gaseous GaMe3(OH2), name: aquatrimethylgallium | ωB97X-D3(BJ) | widest C–Ga–O angle: 99 deg